GGA-PBEsol predicts that Co2NbSc (space group P4/mmm, No. 123) has an elastic tensor component C12 of 111.4 GPa, an elastic tensor component C13 of 118.1 GPa, an elastic tensor component C33 of 193.0 GPa, an elastic tensor component C44 of 51.00 GPa, a largest on-site spin moment of 0.784 μB and a ν_VRH of 0.365.
HISS predicts that a neutral Ti vacancy defect (Vac_{Ti}) in Ti2MgC (space group P6_3/mmc, No. 194) (supercell of 32 atoms) has a DOS near EF (about ±0.4 eV) of 0.484 states/eV per atom.
r2SCAN+rVV10+SOC predicts that a neutral Ga-on-Zr antisite (Ga_{Zr}) in GaZnZr4 (space group I422, No. 97) (supercell of 24 atoms) has a DOS near EF (about ±0.4 eV) of 0.919 states/eV per atom.
LAK gives a neutral La vacancy defect (Vac_{La}) in InPd2La2 (space group P4/mbm, No. 127) (vs. pure elements, 30 atoms/cell) (remark: doubtful: it includes the strain energy of another functional's geometry) a formation energy E_f of 2.5 eV.